Computed values

r²SCAN on r²SCAN+rVV10 geometries predicts that the reaction Al-N + H2 → Al-H + H-N of one molecule with one Al-N bond in amorphous-phase Al3O3N (at one 1.92 Å Al–N bond selected for a low transition-state energy, attacked Al coordinated by 1 O and 3 N, leaving N by 4 Al at 101°, 106° and 133° to that bond) (remark: not checked against measurements; a learned potential made the glass; the search is unsure in glasses with a metal) has a pre-reactive complex energy relative to the separated reactants (free molecule and empty glass) of 0.79 eV.

PBE0-D3(BJ) on r²SCAN+rVV10 geometries gives the reaction Si-H + HCl → Si-Cl + H2 of one molecule with one Si-H bond in hydrogenated amorphous silicon, with 10% H (modelled as H12Si108) (at one 1.49 Å bond picked for a low transition state, with the attacked Si bonded to H at 1.49, Si at 2.34, Si at 2.36 and Si at 2.37 Å, and the leaving H to 1 Si) (remark: not checked against measurements; a learned potential made the glass; some cells of the glass have a lower form) a pre-reactive complex energy relative to the separated reactants (free molecule and empty glass) of -0.46 eV.